r²SCAN molecular dynamics run on (100)-oriented Si slab with a 2×1 reconstruction and every dimer atom singly terminated by F, one impact of a neutral 25 eV Ne atom, along the normal, straight-in line passing 1.31 Å from Si (z = −2.5 Å) and 0.63 Å from Si (z = −3.9 Å), z from the top, slab at 0 K, depth convention positive below the host's highest atom (remark: one trajectory, not a mean) finished: projectile nearest-neighbour distance after 26.3 fs = 2.37 Å, projectile nearest-neighbour distance after 30.7 fs = 1.87 Å, projectile nearest-neighbour distance after 45.9 fs = 1.30 Å, projectile nearest-neighbour distance after 69.8 fs = 2.07 Å, projectile nearest-neighbour distance after 214.7 fs = 2.03 Å, projectile nearest-neighbour distance after 343.7 fs = 2.42 Å